Computed values

HSE06 predicts that a neutral Al vacancy in Zr4GaAl [P4/mcc] (24-atom cell) has a DOS near E$_{F}$ (about ±0.4 eV) of 0.772 states/eV per atom.
BEEF-vdW predicts that calcium manganese nitride (Ca$_{2}$MnN$_{3}$) [P$\bar{1}$] has a DOS near E$_{F}$ (about ±0.4 eV) of 0.410 states/eV per atom, a spin polarisation of the electronic states near the Fermi level of 37.46 % and a largest local magnetic moment (spin contribution) of 0.673 Bohr magnetons.
r²SCAN predicts that a neutral antimony monovacancy (VSb) in SbN$_{2}$Te$_{2}$ [P$\bar{1}$] (35-atom supercell) has a DOS near E$_{F}$ (about ±0.4 eV) of 0.240 states/eV per atom.
r²SCAN predicts that neutral interstitial gold (Au$_{\mathrm{i}}$) in Sr$_{2}$AuZn$_{3}$ intermetallic [Fmmm] (36-atom supercell) has a DOS near E$_{F}$ (about ±0.4 eV) of 0.588 states/eV per atom.
r²SCAN+SOC predicts that a neutral palladium-on-phosphorus antisite defect (PdP) in barium palladium bismuth phosphide (BaPd$_{4}$BiP$_{2}$) [P4/mmm] (32-atom supercell) has a DOS near E$_{F}$ (about ±0.4 eV) of 0.584 states/eV per atom.
r²SCAN predicts that ordered Sc$_{2}$Te$_{0.25}$S$_{0.75}$ [I4mm] has a DOS near E$_{F}$ (about ±0.4 eV) of 0.735 states/eV per atom.
AM05 predicts that a neutral carbon interstitial (C$_{\mathrm{i}}$) in iron cobalt silicide (Fe$_{3}$CoSi$_{4}$) [R3] (32-atom supercell) has a DOS near E$_{F}$ (about ±0.4 eV) of 0.698 states/eV per atom, a spin polarisation of the electronic states near the Fermi level of -13.81 %, a total spin moment m$_{s}$ of the cell of 6.122 Bohr magnetons and a largest local magnetic moment (spin contribution) of 0.496 Bohr magnetons.
PBEsol gives Mn$_{3}$Cr$_{2}$Fe$_{3}$Co$_{3}$Si$_{5}$ [R3m] (remark: doubtful) a DOS near E$_{F}$ (about ±0.4 eV) of 0.649 states/eV per atom, a spin polarisation of the electronic states near the Fermi level of 62.47 %, a largest local magnetic moment (spin contribution) of 2.362 Bohr magnetons and a mixing energy relative to Mn$_{3}$Cr$_{5}$Fe$_{3}$Si$_{5}$ and Mn$_{3}$Fe$_{3}$Co$_{5}$Si$_{5}$ in the R3m structure of -14.28 meV atom⁻¹.
PBEsol gives a bismuth dopant on a sulfur site (BiS) in Sr$_{2}$Fe$_{3}$O$_{3}$S$_{2}$ [Pbam] (1/8 substitution) a DOS near E$_{F}$ (about ±0.4 eV) of 0.562 states/eV per atom, a spin polarisation of the electronic states near the Fermi level of -41.02 %, a total spin moment m$_{s}$ of the cell of 41.46 Bohr magnetons and a largest local magnetic moment (spin contribution) of 3.088 Bohr magnetons.
HSE06 predicts that a neutral gallium-on-aluminum antisite defect (GaAl) in ScTiCu$_{4}$GaAl [P4/mmm] (32-atom supercell) has a DOS near E$_{F}$ (about ±0.4 eV) of 0.228 states/eV per atom.
r²SCAN predicts that an iron dopant on a copper site (FeCu) in Hf$_{4}$RhCu intermetallic [P4/mmm] (1/4 substitution) has a DOS near E$_{F}$ (about ±0.4 eV) of 0.751 states/eV per atom.
r²SCAN gives a cadmium dopant on an aluminum site (CdAl) in aluminum carbide (Al$_{2}$C) [P$\bar{3}$m1] (1/18 substitution) a DOS near E$_{F}$ (about ±0.4 eV) of 0.170 states/eV per atom.
PBEsol gives In$_{7}$Sn$_{5}$ intermetallic [Pmm2] a DOS near E$_{F}$ (about ±0.4 eV) of 0.465 states/eV per atom.
HSEsol predicts that a neutral O interstitial in Hf10In3Sb3 [P-62m] (32-atom cell) has a DOS near E$_{F}$ (about ±0.4 eV) of 0.445 states/eV per atom.
PBEsol predicts that a neutral palladium monovacancy (VPd) (next to 2 Fe, 8 Pd and 2 Ti) in Ti$_{3}$FePd$_{12}$ intermetallic [P$\bar{6}$m2] (48-atom supercell) (remark: doubtful: the average over energy may be far from the value at the Fermi level itself, and can even change the other way) has a DOS near E$_{F}$ (about ±0.4 eV) of 0.545 states/eV per atom and a spin polarisation of the electronic states near the Fermi level of -20.36 %.
r²SCAN gives a neutral germanium monovacancy (VGe) (next to 2 C) in Ge$_{3}$C$_{2}$ [Imm2] (30-atom supercell) a DOS near E$_{F}$ (about ±0.4 eV) of 0.140 states/eV per atom.
LDA gives CaPd$_{4}$Au$_{8}$ intermetallic [C2/m] a DOS near E$_{F}$ (about ±0.4 eV) of 0.401 states/eV per atom.
r²SCAN predicts that a selenium dopant on a sulfur site (SeS) (next to 3 Cr and 1 Ni) in chromium nickel gallium sulfide (Cr$_{4}$NiGaS$_{8}$) [I$\bar{4}$m2] (1/16 substitution) has a DOS near E$_{F}$ (about ±0.4 eV) of 0.267 states/eV per atom, a spin polarisation of the electronic states near the Fermi level of -15.97 %, a total spin moment m$_{s}$ of the cell of 26 Bohr magnetons and a largest local magnetic moment (spin contribution) of 3.009 Bohr magnetons.
r²SCAN predicts that tungsten molybdenum chromium nitride (W$_{2}$MoCrN$_{4}$) [P$\bar{6}$m2] has a DOS near E$_{F}$ (about ±0.4 eV) of 0.528 states/eV per atom.
HSE06 gives Ti$_{4}$Nb$_{4}$Mo$_{7}$Pb intermetallic [Cmmm] (middle impurity pair) a DOS near E$_{F}$ (about ±0.4 eV) of 0.764 states/eV per atom.
r²SCAN gives a palladium dopant on a copper site (PdCu) (site 4 of 4) in Ag$_{3}$Cu$_{2}$ intermetallic [P4mm] (1/16 substitution) a DOS near E$_{F}$ (about ±0.4 eV) of 0.270 states/eV per atom.
HSE06 predicts that a neutral carbon interstitial (C$_{\mathrm{i}}$) in CuIn$_{4}$ intermetallic [C2/m] (30-atom supercell) has a DOS near E$_{F}$ (about ±0.4 eV) of 0.325 states/eV per atom.
r²SCAN-L gives a neutral Ni vacancy in Ru3CoNi2Al6 [I4/mmm] (24-atom cell) a DOS near E$_{F}$ (about ±0.4 eV) of 0.288 states/eV per atom.
r²SCAN+rVV10 gives neutral interstitial ruthenium (Ru$_{\mathrm{i}}$) in ruthenium palladium nickel germanide (Ru$_{3}$Pd$_{2}$Ni$_{3}$Ge$_{8}$) [Pm] (32-atom supercell) a DOS near E$_{F}$ (about ±0.4 eV) of 0.344 states/eV per atom.
rVV10 predicts that barium silver oxide (Ba$_{2}$AgO$_{3}$) [Immm] has a DOS near E$_{F}$ (about ±0.4 eV) of 0.120 states/eV per atom.
LDA gives La2H5 [I41/amd] a DOS near E$_{F}$ (about ±0.4 eV) of 0.189 states/eV per atom.
HSE06 gives a tin dopant on a lead site (SnPb) (8-fold site) in Th$_{5}$Pb$_{4}$ intermetallic [P6$_{3}$/mcm] (1/16 substitution) a DOS near E$_{F}$ (about ±0.4 eV) of 0.600 states/eV per atom.
r²SCAN gives a molybdenum dopant on an iron site (MoFe) (next to 3 Fe, 3 Ga and 6 Mn) in Mn$_{5}$Fe$_{5}$Ga$_{2}$ intermetallic [C2/m] (doped with 10% molybdenum) (remark: doubtful) a DOS near E$_{F}$ (about ±0.4 eV) of 0.856 states/eV per atom, a spin polarisation of the electronic states near the Fermi level of -14.03 %, a total spin moment m$_{s}$ of the cell of 49.92 Bohr magnetons and a largest local magnetic moment (spin contribution) of 3.033 Bohr magnetons.
HSE06 predicts that a neutral Mo vacancy in Mo4Cr5 [I4/mmm] (27-atom cell) has a DOS near E$_{F}$ (about ±0.4 eV) of 0.539 states/eV per atom.
PBEsol gives MgNi$_{4}$Al$_{8}$ intermetallic [C2/m] a DOS near E$_{F}$ (about ±0.4 eV) of 0.335 states/eV per atom.
HSE06 predicts that a neutral platinum monovacancy (VPt) (site 2 of 5) in Pt$_{5}$Cu$_{4}$ intermetallic [P1] (36-atom supercell) has a DOS near E$_{F}$ (about ±0.4 eV) of 0.511 states/eV per atom.
PBEsol+D3(BJ) gives a neutral O vacancy in Cu6SnO8 [Fm-3m] (30-atom cell) a DOS near E$_{F}$ (about ±0.4 eV) of 0.450 states/eV per atom.